Computed values

When an adlayer of AlF on Ru(0001) (1.02 nm² cell) is calculated with harmonic free energies on optB88-vdW//rev-vdW-DF2 (remark: not checked against measurements; rough, and ignores reactions), the equilibrium coverage (200 °C, under 10 Pa of AlF) is 13.8 per nm², the equilibrium coverage (300 °C, under 10 Pa of AlF) is 13.8 per nm² and the equilibrium coverage (400 °C, under 10 Pa of AlF) is 11.8 per nm². We ran harmonic free energies on r2SCAN+rVV10//rev-vdW-DF2 on an atomic H adlayer on the Sc/Si-terminated ScSi(010) surface (c < a < b) (lateral cell area: 1.16 nm²) (remark: not checked against measurements; rough, and ignores reactions) and found that its equilibrium coverage (200 °C, under 10 Pa of H2) is 0.0 per nm², its equilibrium coverage (300 °C, under 10 Pa of H2) is 0.0 per nm² and its equilibrium coverage (400 °C, under 10 Pa of H2) is 0.0 per nm². When atomic H adlayer on Al-terminated NiAl(100) (lateral cell area: 1.0 nm²) is calculated with harmonic free energies on optB88-vdW//rev-vdW-DF2 (remark: not checked against measurements; rough, and ignores reactions), the equilibrium coverage (200 °C, under 10 Pa of H2) is 4.0 per nm², the equilibrium coverage (300 °C, under 10 Pa of H2) is 0.0 per nm² and the equilibrium coverage (400 °C, under 10 Pa of H2) is 0.0 per nm². When NH3(ads) on Ni(111) (lateral cell area: 0.85 nm²) is calculated with harmonic free energies on RPBE//rev-vdW-DF2 (remark: not checked against measurements; rough, and ignores reactions), the equilibrium coverage (200 °C, under 10 Pa of NH3) is 0.0 per nm², the equilibrium coverage (300 °C, under 10 Pa of NH3) is 0.0 per nm² and the equilibrium coverage (400 °C, under 10 Pa of NH3) is 0.0 per nm². When NH3(ads) on Rh(211) (lateral cell area: 1.07 nm²) is calculated with harmonic free energies on optB88-vdW//rev-vdW-DF2 (remark: rough, and ignores reactions), the equilibrium coverage (200 °C, under 10 Pa of NH3) is 0.9 per nm², the equilibrium coverage (300 °C, under 10 Pa of NH3) is 0.0 per nm² and the equilibrium coverage (400 °C, under 10 Pa of NH3) is 0.0 per nm². We ran harmonic free energies on r2SCAN+rVV10//rev-vdW-DF2 on an adlayer of atomic N on Co/Si-terminated CoSi2(110) (1.21 nm² cell) (remark: not checked against measurements; rough, and ignores reactions) and found that its equilibrium coverage (300 °C, under 10 Pa of N2) is 0.0 per nm² and its equilibrium coverage (400 °C, under 10 Pa of N2) is 0.0 per nm². We ran harmonic free energies on r2SCAN+rVV10//rev-vdW-DF2 on layer of Cl adatoms on the (111) surface of Pt (lateral cell area: 1.29 nm²) (remark: rough, and ignores reactions) and found that its equilibrium coverage (200 °C, under 10 Pa of Cl2) is 9.3 per nm², its equilibrium coverage (300 °C, under 10 Pa of Cl2) is 7.8 per nm² and its equilibrium coverage (400 °C, under 10 Pa of Cl2) is 7.8 per nm². When CO adlayer/HfSi(210) (Si-terminated, b < c < a) (lateral cell area: 1.07 nm²) is calculated with harmonic free energies on rev-vdW-DF2 (remark: not checked against measurements; rough, and ignores reactions), the equilibrium coverage (200 °C, under 10 Pa of CO) is 5.6 per nm², the equilibrium coverage (300 °C, under 10 Pa of CO) is 5.6 per nm² and the equilibrium coverage (400 °C, under 10 Pa of CO) is 0.0 per nm². We ran harmonic free energies on optB88-vdW//rev-vdW-DF2 on a layer of adsorbed NO on Ni/Si-terminated NiSi(010) (lattice parameters b < a < c) (lateral cell area: 1.16 nm²) (remark: not checked against measurements; rough, and ignores reactions) and found that its equilibrium coverage (300 °C, under 10 Pa of NO) is 5.2 per nm² and its equilibrium coverage (400 °C, under 10 Pa of NO) is 4.3 per nm². When PF3 adsorbed on Ni-terminated δ-Ni2Si(100) (axes b < a < c) (lateral cell area: 1.05 nm²) is calculated with harmonic free energies on r2SCAN+rVV10//rev-vdW-DF2 (remark: not checked against measurements; rough, and ignores reactions), the equilibrium coverage (200 °C, under 10 Pa of PF3) is 3.8 per nm², the equilibrium coverage (300 °C, under 10 Pa of PF3) is 3.8 per nm² and the equilibrium coverage (400 °C, under 10 Pa of PF3) is 3.8 per nm². When an adlayer of CO on Si-terminated Mo5Si3(110) (1.01 nm² cell) is calculated with harmonic free energies on optB88-vdW//rev-vdW-DF2 (remark: not checked against measurements; rough, and ignores reactions), the equilibrium coverage (200 °C, under 10 Pa of CO) is 4.0 per nm², the equilibrium coverage (300 °C, under 10 Pa of CO) is 1.0 per nm² and the equilibrium coverage (400 °C, under 10 Pa of CO) is 1.0 per nm². We ran harmonic free energies on RPBE//rev-vdW-DF2 on an adlayer of bromine atoms on the Si/Ti-terminated (131) facet of TiSi2 in the C54 structure (unit cell with a < b < c) (lateral cell area: 1.11 nm²) (remark: not checked against measurements; rough, and ignores reactions) and found that its equilibrium coverage (200 °C, under 10 Pa of Br2) is 5.4 per nm², its equilibrium coverage (300 °C, under 10 Pa of Br2) is 5.4 per nm² and its equilibrium coverage (400 °C, under 10 Pa of Br2) is 5.4 per nm². When atomic I adlayer on Al-terminated Ni2Al3(10-11) (lateral cell area: 1.21 nm²) is calculated with harmonic free energies on r2SCAN+rVV10//rev-vdW-DF2 (remark: not checked against measurements; rough, and ignores reactions; a lower bound, as no denser layer was counted), the equilibrium coverage (200 °C, under 10 Pa of I2) is 7.4 per nm², the equilibrium coverage (300 °C, under 10 Pa of I2) is 7.4 per nm² and the equilibrium coverage (400 °C, under 10 Pa of I2) is 7.4 per nm². We ran harmonic free energies on r2SCAN+rVV10//rev-vdW-DF2 on an adlayer of atomic Cl on Mo/Si-terminated tetragonal MoSi2(110) (1.25 nm² cell) (remark: not checked against measurements; rough, and ignores reactions) and found that its equilibrium coverage (200 °C, under 10 Pa of Cl2) is 10.4 per nm², its equilibrium coverage (300 °C, under 10 Pa of Cl2) is 9.6 per nm² and its equilibrium coverage (400 °C, under 10 Pa of Cl2) is 9.6 per nm².